{"compound": "CsInSb4", "space_group": "Fdd2", "method": "DFT (r2SCAN)", "theoretical least direct gap [eV]": 0.58}
{"compound": "beryllia (BeO)", "space_group": "P4_2/mnm", "method": "DFT (r2SCAN)", "lattice thermal conductivity in its best direction at 300 K by the Boltzmann equation in r2SCAN [W/(m K)]": 296.65}